Simulation summary

When Mg15AgSi8 [Cm] is calculated with PBEsol, the density of states N(E) averaged over approximately E_F ± 0.4 eV is 0.256 states/eV per atom.
We ran PBEsol on neutral H at an interstitial site in trigonal ordered Cd0.5Hg0.5Se0.75Te0.25 [P3m1] (32-atom cell) and found that its computed HOMO-LUMO energy gap ΔE_HL is 0.000 eV.
We ran PBEsol+DMFT on a slab model of the (110) surface of Fe2PtAu (about 8 Å thick, with Li for the outermost Au) and found that its maximum PM-phase persistent d-shell moment is 2.815 μB and its maximum instantaneous local moment of a d shell is 2.930 μB.
We ran mBEEF on Au incorporated on the Cu sublattice in cubic HfCu4Al [F-43m] (1 in 16) and found that its density of states N(E) averaged over approximately E_F ± 0.4 eV is 0.425 states/eV per atom.
When the (1 0 0) face of ThCr2Si2-type SrCo2Si2 (5.8 Å film) is calculated with r2SCAN, the mean distance to the closest neighbouring atom is 2.378 Å, the film thickness (nucleus to nucleus) is 4.548 Å and the smallest interatomic separation is 2.148 Å.
When the (1 0 0) face of tetragonal Cs2MoOCl5 [I4mm] (10.7 Å film) is calculated with r²SCAN+D3(BJ), the net magnetization is 0.11 μB/atom.
When the (0001) face of hexagonal lanthanum tribromide (15.6 Å film) is calculated with PBEsol, the surface energy σ is 0.33 J/m^2.
When monoclinic ordered Cs0.5K0.5IO3 [Pm] is calculated with PBEsol, the m_e* is 0.51 m0.
We ran MEAM (force field) on the (0 0 1) face of orthorhombic Pd6Al5 [Immm] (6.4 Å film) and found that its surface energy σ is 1.01 J/m^2.
We ran r²SCAN+SOC on Y4CSeS2 [P2/m] (remark: doubtful: it includes the strain energy of another functional's geometry) and found that its formation enthalpy is -1.89 eV atom⁻¹.
When a neutral O vacancy (site 4 of 4) in tetragonal Sr4RuFe3O12 [P4/mmm] (40-atom cell) is calculated with PBEsol (remark: doubtful), the density of states N(E) averaged over approximately E_F ± 0.4 eV is 0.377 states/eV per atom, the spin polarization near the Fermi level is -18.90 % and the maximum site-projected spin moment is 3.072 μB.
When Sb incorporated on the Co sublattice in tetragonal Co2HfSi2 [I4/mmm] (1 in 10) is calculated with r2SCAN, the substitution energy is 4.59 eV.
When a sheet of Pt2STe3 [C2/m] (1 layer) is calculated with r²SCAN+D3(BJ), the CBM depth below vacuum is 4.33 eV.
When a two-dimensional (2D) nanosheet of monoclinic VCdI4 [C2/m] (1 layer) is calculated with r²SCAN+D3(BJ), the formation enthalpy is -0.95 eV atom⁻¹.
When Co incorporated on the Fe sublattice in orthorhombic FeB (iron monoboride) [Cmcm] (1 in 12) is calculated with AM05 (remark: doubtful: it includes the strain energy of another functional's geometry), the substitution energy is 0.20 eV.
We ran HSE06 on H incorporated on the O sublattice (4-fold site) in orthorhombic lanthanum titanium trioxide [Pnma] (1 in 24) (remark: doubtful: this method may have relaxed the cell to another structure than the given one) and found that its density of states N(E) averaged over approximately E_F ± 0.4 eV is 0.251 states/eV per atom.